{"compound": "ScAu8Ga2(0 0 1) surface", "space_group": "C2/m, no. 12", "system": "6.5 Å film", "method": "HSE", "electronic density of states near the Fermi level (within about 0.2 eV) [states/eV per atom]": 0.307}
{"compound": "LaZnGa3(0 0 1) surface", "space_group": "P21/m, no. 11", "system": "5.7 Å film", "method": "GGA-PBEsol", "electronic density of states near the Fermi level (within about 0.2 eV) [states/eV per atom]": 0.369}
{"compound": "BiTaO4", "space_group": "P-1, no. 2", "method": "LDA", "remark": "doubtful: it includes the strain energy of another functional's geometry", "formation energy [eV/atom]": -2.59}
{"compound": "ordered CoAs0.25Sb0.75", "space_group": "Pmm2, no. 25", "system": "gallium at the antimony position (site 2 of 3), 1 in 12", "method": "r²SCAN", "electronic density of states near the Fermi level (within about 0.4 eV) [states/eV per atom]": 0.661}
{"compound": "HfPdTe4", "space_group": "P-3m1, no. 164", "system": "iodine at the tellurium position (next to 3 Pd), 1 in 16", "method": "r²SCAN+SOC", "remark": "doubtful: it includes the strain energy of another functional's geometry", "energy of substitution [eV]": 0.15}
{"compound": "DyPd2Sn", "space_group": "Fm-3m", "method": "GGA-PBEsol", "electronic density of states near the Fermi level (within about 0.2 eV) [states/eV per atom]": 2.382, "average band velocity magnitude at EF [10⁵ m/s]": 1.198, "spin polarisation in the vicinity of the Fermi level [%]": -79.33, "largest local magnetic moment (spin contribution) [μ_B]": 4.751, "measured": "ordered moment = 6.7 μB (L2_1 (Heusler), for Dy)"}
{"compound": "Fe2Pt", "system": "thin (001)-oriented layer, about 11 Å thick, with Cu for the outermost Fe", "method": "GGA-PBEsol", "remark": "doubtful", "electronic density of states near the Fermi level (within about 0.2 eV) [states/eV per atom]": 0.681, "spin polarisation in the vicinity of the Fermi level [%]": -62.95}
{"compound": "SnPb5SeS5", "space_group": "Pm, no. 6", "method": "r²SCAN50", "calculated energy gap [eV]": 2.41}
{"compound": "Ba3Ga4Si2", "space_group": "C2/m, no. 12", "system": "neutral missing silicon atom, 27-atom cell, from the pure elements", "method": "r²SCAN+SOC", "remark": "doubtful: it includes the strain energy of another functional's geometry", "formation energy E_f [eV]": 2.02}
{"compound": "SrMn2Sb2", "space_group": "P-3m1, no. 164", "system": "sulfur at the antimony position, 1 in 12", "method": "PBEsol+DMFT", "largest screened d-shell local moment in the paramagnetic phase [μ_B]": 4.748, "largest unscreened (instantaneous) d-shell local moment [μ_B]": 4.776}
{"compound": "ordered Cs0.5Rb0.5CdSb", "space_group": "P4mm, no. 99", "system": "silicon at the antimony position (site 1 of 2), 1 in 8", "method": "r²SCAN", "energy of substitution [eV]": 1.94}
{"compound": "TiAu8", "space_group": "I4/mmm, no. 139", "method": "TM", "electronic density of states near the Fermi level (within about 0.4 eV) [states/eV per atom]": 0.687}
{"compound": "FeCuPd8Pt", "space_group": "Cm, no. 8", "method": "AM05", "calculated energy gap [eV]": 0.00}
{"compound": "AgF2(0 1 0) surface", "space_group": "Pbcn, no. 60", "system": "5.3 Å film", "method": "r²SCAN", "ionization potential (IP) [eV]": 7.71}
{"compound": "NbRuGe", "space_group": "P-6m2", "system": "neutral Ru vacancy, 36-atom cell, from the pure elements", "method": "r²SCAN", "remark": "doubtful", "formation energy E_f [eV]": 2.30}
{"compound": "Mg4La2PtAg", "space_group": "Amm2, no. 38", "system": "neutral missing lanthanum atom (next to 3 Ag and 10 Mg), 32-atom cell, from the pure elements", "method": "HSE", "remark": "doubtful: it includes the strain energy of another functional's geometry", "formation energy E_f [eV]": 2.01}
{"compound": "Fe3Si4(0 1 0) surface", "space_group": "C2/m, no. 12", "system": "7.2 Å film", "method": "MS1", "work function φ [eV]": 4.53}
{"compound": "Rb2ReCl6(1 1 1) surface", "space_group": "Fm-3m, no. 225", "system": "23.0 Å film", "method": "r²SCAN", "remark": "not the ground state", "magnetic moment per atom [Bohr magnetons per atom]": 0.33}
{"compound": "Sc2IrPt(1 1 0) surface", "space_group": "P4/mmm, no. 123", "system": "4.5 Å film", "method": "N12", "remark": "doubtful", "electronic density of states near the Fermi level (within about 0.2 eV) [states/eV per atom]": 0.665}
{"compound": "Hf3NbAl2C2", "space_group": "P3m1", "system": "(11-20) surface, 8.0 Å film", "method": "r²SCAN", "work function φ [eV]": 3.19}
{"compound": "CaCu8As4(1 0 1) surface", "space_group": "I4/m, no. 87", "system": "3.6 Å film", "method": "HSE", "electronic density of states near the Fermi level (within about 0.2 eV) [states/eV per atom]": 0.394}
{"compound": "Y2Rh3Au", "space_group": "R-3m, no. 166", "system": "neutral yttrium-on-gold antisite defect, 24-atom cell", "method": "v2-sregTM", "electronic density of states near the Fermi level (within about 0.4 eV) [states/eV per atom]": 0.772}
{"compound": "Ca2TiRh4As3", "space_group": "P-4m2, no. 115", "system": "neutral rhodium-on-arsenic antisite defect (5-fold site), 30-atom cell, from the pure elements", "method": "GGA-PBEsol", "formation energy E_f [eV]": 2.63}
{"compound": "BaLaTe2", "space_group": "R3m, no. 160", "system": "europium at the barium position, 1 in 7", "method": "GGA-PBEsol", "energy of substitution [eV]": 0.34}